| formula | symmetry | theory | total energy with respect to the P63/m structure [meV per atom] |
|---|---|---|---|
| γ-silicon nitride | Fd-3m | DFT-PBEsol | 76.80 |